Calculated properties

| Formula | Symmetry | System | Method | Remark | Result | experimental value |
|---|---|---|---|---|---|---|
| chalcopyrite CuAlSe2 | I-42d | Na substituting for Cu, 1 in 8 | DD-RSH-CAM | - | calculated maximum gap around the Fermi energy 2.948 eV; calculated ε(lowest unoccupied) − ε(highest occupied) 2.948 eV | undoped CuAlSe2 (I-42d): band gap 2.72 eV (298 K, direct) |
| Cd4ZnTe5 | I-4 | Sb substituting for Te (next to 3 Cd and 1 Zn), 1 in 15 | HSE | - | calculated maximum gap around the Fermi energy 1.395 eV; calculated ε(lowest unoccupied) − ε(highest occupied) 0.000 eV | Cd0.8Zn0.2Te (alloy, F-43m): optical gap 1.57 eV (300 K, transmission cut-on energy, optical transmission) |
| GaCr4AuS8 | No. 216 | neutral missing Cr atom (VCr), 28-atom host supercell | HSE | not the ground state | calculated maximum gap around the Fermi energy 0.601 eV; calculated ε(lowest unoccupied) − ε(highest occupied) 0.601 eV; total magnetic moment per cell 18 μB; maximum local spin moment 3.064 μB | - |
| MgV2O2F6 | C2 | - | PBE0 | doubtful | calculated maximum gap around the Fermi energy 3.926 eV | - |